DFT results

cubic Ni<sub>7</sub>Pt(110) slab in Fm-3m
functional: DFT-r2SCAN
surface energy: 2.37 J/m^2

monoclinic lithium chlorosulfonate(11-2) slab in C2/m
functional: DFT-r2SCAN
surface energy: 0.10 J/m^2

GdOCl in P4/nmm, (001) surface
functional: DFT-r2SCAN
surface energy: 0.20 J/m^2

ZnGa2GeN4 in Pmn21, (230) surface
functional: r2SCAN+rVV10
surface energy: 2.04 J/m^2

MgHg2CdTe4 in I-42m, (110) surface
functional: DFT-r2SCAN
surface energy: 0.23 J/m^2

orthorhombic KLaTa<sub>2</sub>O<sub>7</sub>(001) slab in Amm2
functional: DFT-r2SCAN
surface energy: 0.29 J/m^2

rhombohedral Lu<sub>3</sub>Mg<sub>2</sub>CrS<sub>8</sub>(11-23) slab in R-3m
functional: DFT-r2SCAN
remark: may be polar
surface energy: 0.84 J/m^2

cubic PdAu<sub>7</sub>(331) slab in Fm-3m
functional: DFT-r2SCAN
surface energy: 1.14 J/m^2